Calculated properties

- orthorhombic TiAs<sub>2</sub> [Pnnm]: r²SCAN heat of formation -0.7 eV atom⁻¹
- orthorhombic PbLu<sub>3</sub>V<sub>4</sub>O<sub>16</sub> [Amm2]: r²SCAN heat of formation -2.9 eV atom⁻¹
- three-coordinate F with two Sc neighbors in the HfO<sub>2</sub> layer of a HfO<sub>2</sub> (2.3 nm)/SiO<sub>2</sub> (1 nm) gate stack with an interface dipole of +0.2 V: PBEsol SiO2-equivalent thickness 1.52 nm
- monoclinic TiSeS [P2<sub>1</sub>/m]: rev-vdW-DF2 volume per atom 20 Å³/atom
- Si: silicon with 2 P added and 1 Si removed, structure 23f631: PBEsol total energy change from the initial state -0.08 eV
- BN: monolayer hexagonal BN with 2 B and 2 O added, and 1 N removed, structure 50a8cf: PBEsol total energy change from the initial state -1.98 eV
- orthorhombic BeSiAs<sub>2</sub> [Pmc2<sub>1</sub>]: r²SCAN heat of formation -0.3 eV atom⁻¹
- NaTh4Ni4 [Pmmn], no spin: r2SCAN+rVV10 heat of formation -0.3 eV atom⁻¹